First-principles data

crystal, symmetry, theory, equilibrium volume predicted by a machine-learned interatomic potential [Å^3/atom], E_form (relaxed and evaluated with an ML potential) [eV per atom], MLIP E_hull (MLIP-relaxed structure) [meV atom⁻¹]
GdPt3Cd6, P-6m2, "a learned potential, which relaxed it where DFT didn't", 20.33, -0.382, 83
CsAg4Cl5, Pmmn, "the learned potential PET-MAD, at its own relaxed structure and not DFT's", 24.86, -0.910, 62
CaAl2O4, R-3m, "the learned potential PET-MAD, at its own relaxed structure and not DFT's", 10.89, -3.251, 71
TbRh3Ge4, R-3m, "the learned potential PET-OMat, at its own relaxed structure and not DFT's", 18.24, -0.559, 137
Cs3Pd7P5, Cm, "the learned potential PET-MAD, at its own relaxed structure and not DFT's", 25.59, -0.536, 59
Hf5CoCd2, I4/mcm, "the learned potential PET-OMATPES, at its own relaxed structure and not DFT's", 20.17, -0.027, 150
Na7Sb6S13, R-3, "a learned potential, which relaxed it where DFT didn't", 22.35, -0.786, 38
LiMgSbO4, C2/m, "a learned potential, which relaxed it where DFT didn't", 10.19, -2.253, 47
LiAuSnTe2, P4/nmm, "a learned potential, which relaxed it where DFT didn't", 25.03, -0.398, 96
ZnIrF7, Imma, "the learned potential PET-MAD, at its own relaxed structure and not DFT's", 14.17, -1.894, 4
CsPbVO4, P-1, "a learned potential, which relaxed it where DFT didn't", 18.74, -2.080, 27
Ca6PtAg2, Immm, "a learned potential, which relaxed it where DFT didn't", 29.57, -0.317, 46
Na3LiSe2, P3m1, "a learned potential, which relaxed it where DFT didn't", 21.30, -1.236, 85
Rb2O3H4, Imm2, "a learned potential, which relaxed it where DFT didn't", 13.80, -1.376, 22
BiPt3Se5, P31m, "the learned potential PET-MAD, at its own relaxed structure and not DFT's", 22.47, -0.464, -25
Ca3La4V2N8, I4/mmm, "the learned potential PET-OMATPES, at its own relaxed structure and not DFT's", 17.59, -1.228, 170